DFT results

With rev-vdW-DF2, we obtain for hexagonal MgSnSSe in P-6m2 (under 4.5 GPa pressure) an average volume per atom of 27 A^3/atom.
With DFT-PBEsol, we obtain for monoclinic Ti3VC2N2 in Cm (biaxially strained by -3.6% in the (001) plane) an a of 9.545 Å, a unit cell dimension b of 2.865 Å, a lattice parameter c of 5.259 Å, a density of 5.781 g cm⁻³, a nearest-neighbor distance averaged over all atoms of 2.034 Å and a minimum first-shell distance around V of 2.009 Å.
With DFT (LDA), we obtain for Li2Zn2AlSb in R3m (+1% uniaxial strain along [0001]) an a of 4.334 Å, a lattice parameter c of 19.44 Å, a density of 4.622 g cm⁻³, a nearest-neighbor distance averaged over all atoms of 2.614 Å, a minimum first-shell distance around Li of 2.676 Å and a longest Li bond length in the first coordination shell of 3.273 Å.
Calculations on cubic NbFeCoSi in F-43m (ε_[110] = +1.5%, uniaxial) with CHGNet 0.3.0 (machine-learned potential) yield an average volume per atom of 13 A^3/atom.
With DFT-PBE, we obtain for monoclinic Ti2V2Si3Ni in Pm an average nearest-neighbor distance at the 9-coordinate Ni site of 2.513 Å.
With HSE06@PBE, we obtain for cubic Mg3ZnO4 in Pm-3m a computed min. direct gap of 4.866 eV.
Calculations on tetragonal NiPb3P4 in I-42m (biaxially strained by -1% in the (100) plane) with DFT-PBE yield an electronic density of states near the Fermi level (within about 0.2 eV) of 0.281 states/eV per atom, an E_strained − E_unstrained of 1.084 meV/atom and an average in-plane stress (σxx + σyy)/2 (tensile > 0) of -0.659 GPa.
With DFT-r2SCAN, we obtain for tetragonal SrBaTi2O6 in P4/mmm (remark: doubtful: it includes the strain energy of another functional's geometry) an enthalpy of formation of -3.5 eV/atom.
With PBE+D3(BJ), we obtain for rhombohedral ScSb3Se4Te2 in R3m (ε_[0001] = -2%, uniaxial) (remark: doubtful: the gap is so narrow that the bands may be crossed or inverted) a computed min. direct gap of 0.085 eV.
With DFT-PBE, we obtain for Mg2SnS3 in Immm an electron band mass of 0.39 m₀.
With DFT (LDA), we obtain for MgHg2PAs in P3m1 an electronic density of states near the Fermi level (within about 0.2 eV) of 0.245 states/eV per atom, an arithmetic mean of the Voigt and Reuss shear moduli of 15.80 GPa, an isotropic Young's modulus in the Voigt–Reuss–Hill (VRH) scheme of 44.15 GPa, a C11 of 94.65 GPa, a C12 of 79.29 GPa and a C13 of 48.02 GPa.
Calculations on orthorhombic Ge3Si5 in Amm2 (ε_[010] = -1.6%, uniaxial) with DFT (LDA) yield a lowest zone-center optical phonon frequency (negative if imaginary) of 73.70 1/cm.